## Ag<sub>2</sub>Al<sub>2</sub>Te<sub>3</sub>Se [C2]
r2SCAN+rVV10 and r2SCAN results
remark: signs depend on the cell's orientation
e<sub>14</sub> component of the piezoelectric stress tensor: -0.04 C/m2
e<sub>16</sub> component of the piezoelectric stress tensor: -0.09 C/m2
e<sub>21</sub> component of the piezoelectric stress tensor: -0.16 C/m2
e<sub>22</sub> component of the piezoelectric stress tensor: -0.02 C/m2
e<sub>23</sub> component of the piezoelectric stress tensor: 0.13 C/m2
e<sub>25</sub> component of the piezoelectric stress tensor: 0.08 C/m2